ZrTe2 in R-3m, no. 166 was studied in DFT (LDA), where its minimum optical phonon frequency ω_min at the Γ point (imaginary modes negative) equals 100.1 cm^-1.

GaPt5P in P4/mmm, no. 123 (-4.5% uniaxial strain along [110], other dimensions held) was studied in hybrid DFT (HSE06), where its minimum optical phonon frequency ω_min at the Γ point (imaginary modes negative) equals 65.23 cm^-1.

RhNiMo2 in Cmmm, no. 65 was studied in DFT (PBEsol), where its volume per atom equals 13.6 Å³ per atom.

AlCuCaSr in Cm, no. 8 was studied in DFT (r2SCAN), where its volume per atom equals 31.7 Å³ per atom.

ordered Zr0.5Ti0.5S3 in Pm, no. 6 was studied in r2SCAN+D3(BJ)-ATM, where its volume per atom equals 19.8 Å³ per atom.

WTa2HfO10 in P4mm, no. 99 was studied in DFT (PBEsol), where its minimum optical phonon frequency ω_min at the Γ point (imaginary modes negative) equals -25.07 cm^-1, its average electronic part of the relative permittivity equals 4.631 and its directionally averaged long-wavelength refractive index equals 2.152.

Within mBJ, Au2RbPSe4 in I222, no. 23 (at 1.5 GPa) is found to have a calculated lowest direct band-gap energy E_dir of 1.349 eV.

Within DFT (r2SCAN), TiZrGe in I4/mmm, no. 139 is found to have a volume per atom of 18.1 Å³ per atom.

Within DFT (PBEsol), ordered Li2ZrSe1.5S1.5 in Cm, no. 8 (remark: doubtful) is found to have a β (conventional cell) of 95.74 deg.

Within PET-MAD-S 1.6 (machine-learned potential), ordered ZrPtGe0.5Sn0.5 in R3m, no. 160 is found to have a minimum optical phonon frequency ω_min at the Γ point (imaginary modes negative) of 71.80 cm^-1.

Within r2SCAN+D3(BJ), SnZrRa2O6 in Fm-3m, no. 225 (remark: doubtful) is found to have an orientationally averaged effective hole mass (harmonic average) of 1.324 m_e.

ZnN6 in P21/c (+1.5% uniaxial strain along [010]) was studied in PET-OMAD-S+D3(BJ) (machine-learned potential), where its volume per atom equals 13.4 Å³ per atom.

GaZn2Ge in R3m was studied in PET-OMat-S (machine-learned potential), where its C11 equals 67.57 GPa, its C12 equals 54.98 GPa, its C13 equals 46.49 GPa, its C33 equals 60.14 GPa and its C44 equals 4.73 GPa.

Within DFT (r2SCAN), ordered InAl0.5Ga0.5BN3 in P1, no. 1 (at 3 GPa) is found to have a distance from Al to its farthest first-shell neighbor of 1.947 Å and a volumetric strain of -1.835 %.

Within r2SCANh, ordered Ga0.4Al0.2In0.4Sb in R3m, no. 160 is found to have a volume per atom of 31.2 Å³ per atom.

B2 RuSc in Pm-3m, no. 221 was studied in OFR2, where its calculated electronic band gap equals 0.00 eV.